DFT results

Ti2MnIn [P4/mmm], pressure: 8 GPa by r2SCAN meta-GGA → volume 15.1 Å³/atom
PtSnMoTe6 [P3m1] by rev-vdW-DF2 → formation energy -0.11 eV/atom
Ga3B3As4Bi2 [P3m1] by HSE06 hybrid DFT (remark: doubtful: the step to a band edge, which was taken from another method's bands, may not hold here) → theoretical band gap 0.16 eV
Pb3Ag2Zn2P4 [P-3m1] by AM05 (remark: doubtful: it includes the strain energy of another functional's geometry) → formation energy 0.01 eV/atom
Ag2HgGeS2Te2 [Aem2] by HSE06 hybrid DFT → theoretical band gap 0.99 eV
Lu2Cu2SrPbTe6 [Amm2] by MS-PBEl → hole mass (harmonic mean over directions) 0.683 m_e
BaZn2As2 [P-3m1] by r2SCAN meta-GGA → theoretical smallest direct gap 0.606 eV
Ta2ReS4Se2 [P3m1] by rev-vdW-DF2 → formation energy -0.84 eV/atom
V2Se [P4/nmm], uniaxial strain ε = +0.8% along [001] by DFT-LDA → density of states within about 0.2 eV of the Fermi level 0.848 states/eV per atom
VMoP2 [P-6m2] by HSE06 hybrid DFT (remark: doubtful: it includes the strain energy of another functional's geometry) → formation energy -0.82 eV/atom
Ba2SrZr2SnO9 [P-3m1] by HSEsol → theoretical smallest direct gap 5.661 eV
Sb2Te2Se [Immm] by MACE-MPA-0 (machine-learned potential) → formation energy -0.13 eV/atom